Calculated properties

tetragonal K2AuFeH6 [P4/mmm] by DFT-PBE → formation energy 0.0 eV per atom
Ni2GeSi [Pmc21], +2.4% biaxial strain in the (001) plane by rev-vdW-DF2 → density of states within about 0.2 eV of the Fermi level 0.343 states/eV per atom, energy relative to the unstrained cell 8.223 meV/atom, mean in-plane stress, positive in tension 4.545 GPa